Calculated properties

When adsorbed CH$_{2}$C(CH$_{2}$)NCHCH on Ni–Si-terminated NiSi(010) (lattice constants ordered b < a < c) is calculated with RPBE//rev-vdW-DF2 (remark: the same calculation in rev-vdW-DF2 missed its lab check), the formation energy E$_{f}$ with respect to gaseous CH$_{4}$, NH$_{3}$ and H$_{2}$ is 6.24 eV.
We ran RPBE//rev-vdW-DF2 on Mo(CH$_{3}$)Cl adsorbed on the Mo (321) facet (remark: the same calculation in rev-vdW-DF2 missed its lab check) and found that its formation energy ΔE$_{f}$ with respect to solid molybdenum and gaseous CH$_{4}$, HCl and H$_{2}$ is -0.89 eV.